orthorhombic CoRu intermetallic (#51) was studied in time-dependent r2SCAN, where its energy loss at the strongest EEL peak by time-dependent density functional theory equals 29.8 eV. CuNiS2 (Cmc21) was studied in time-dependent r2SCAN, where its energy loss at the strongest EEL peak by time-dependent density functional theory equals 21.7 eV. Within time-dependent r2SCAN, monoclinic lithium ruthenium oxide (Li3RuO4) (#13) is found to have an energy loss at the strongest EEL peak by time-dependent density functional theory of 23.9 eV. Within time-dependent r2SCAN, orthorhombic InS (#58) is found to have an energy loss at the strongest EEL peak by time-dependent density functional theory of 15.4 eV. corundum (Al2O3) was studied in time-dependent r2SCAN, where its energy loss at the strongest EEL peak by time-dependent density functional theory equals 25.9 eV. Within time-dependent r2SCAN, tetragonal Ce2CO (#141) is found to have an energy loss at the strongest EEL peak by time-dependent density functional theory of 32.2 eV. Within time-dependent r2SCAN, Yb2FeS4 thiospinel is found to have an energy loss at the strongest EEL peak by time-dependent density functional theory of 18.8 eV. orthorhombic europium aluminum sulfide (EuAl2S4) (#66) was studied in time-dependent r2SCAN, where its energy loss at the strongest EEL peak by time-dependent density functional theory equals 18.0 eV.